DFT results

DFT (r2SCAN) gives Bi substituting for Mo in A15 Mo3Al (Pm-3n) (4.17% Bi) an a-axis length of 4.983 Å, an average distance from the dopant site to its 14 nearest neighbors of 2.962 Å and a ΔV$_{atom}$/V$_{atom}$ of 2.211 %. DFT (r2SCAN) predicts that Fe substituting for Si (site 3 of 3) in 6H-SiC (P63mc) (1 in 24) has an a-axis length of 3.080 Å, a unit cell dimension c of 15.12 Å, an average distance from the dopant site to its 4 nearest neighbors of 1.901 Å and a ΔV$_{atom}$/V$_{atom}$ of 0.166 %. DFT (r2SCAN) gives Pd12Ag3Cu (P4/mmm) an a-axis length of 3.925 Å and a unit cell dimension c of 15.68 Å. HSE06+D3 predicts that CdClI (P2$_1$/m) has an a-axis length of 6.894 Å, a lattice constant b of 4.116 Å, a unit cell dimension c of 6.954 Å, a mass per unit volume of 4.656 g/cm^3, a mean nearest-neighbour (NN) spacing of 2.742 Å and a conventional-cell β of 96.63 deg. DFT (r2SCAN) gives titanium-site hafnium in Ga$_4$Nb$_2$Ti (I4/mmm) (1 in every 4 substituted) an a-axis length of 6.502 Å, a unit cell dimension c of 5.530 Å, an average distance from the dopant site to its 4 nearest neighbors of 2.826 Å and a ΔV$_{atom}$/V$_{atom}$ of 0.393 %. DFT (r2SCAN) predicts that InMg$_5$ (R32) has an a-axis length of 5.501 Å, a unit cell dimension c of 15.45 Å, a mass per unit volume of 2.909 g/cm^3, a mean nearest-neighbour (NN) spacing of 3.155 Å and a shortest nearest-neighbor distance of 3.154 Å. DFT (r2SCAN) predicts that Nb substituting for W in BaWO4 (C2/c) (1 in 4) has an a-axis length of 8.010 Å, a lattice constant b of 12.61 Å, a unit cell dimension c of 5.661 Å, an average distance from the dopant site to its 4 nearest neighbors of 1.859 Å and a ΔV$_{atom}$/V$_{atom}$ of 0.257 %. DFT (r2SCAN) predicts that yttrium-site lutetium (15-fold site) in Y$_5$Sb$_3$ (P6$_3$/mcm) (1 in every 20 substituted) has an a-axis length of 8.970 Å, a unit cell dimension c of 6.328 Å, an average distance from the dopant site to its 15 nearest neighbors of 3.623 Å and a ΔV$_{atom}$/V$_{atom}$ of -0.416 %. DFT (r2SCAN) gives indium-site zinc in rocksalt InTe (1 in every 16 substituted) an a-axis length of 6.200 Å, an average distance from the dopant site to its 6 nearest neighbors of 2.986 Å and a ΔV$_{atom}$/V$_{atom}$ of -1.335 %. DFT (r2SCAN) gives Ni$_3$IrGe$_2$ (Pmc2$_1$) an a-axis length of 3.781 Å, a lattice constant b of 7.212 Å and a unit cell dimension c of 5.451 Å. r²SCAN+rVV10 predicts that WOCl$_4$ (I4) has an a-axis length of 8.410 Å and a unit cell dimension c of 3.889 Å. Experimentally, it has a = 8.463, c = 3.989 Å (tetragonal, X-ray powder diffraction). hybrid DFT (HSE06) predicts that cadmium-site copper in ZnCdGeO$_4$ (Cmcm) (1 in every 4 substituted) has an a-axis length of 6.006 Å, a lattice constant b of 9.079 Å, a unit cell dimension c of 6.292 Å, an average distance from the dopant site to its 6 nearest neighbors of 2.202 Å and a ΔV$_{atom}$/V$_{atom}$ of -2.663 %.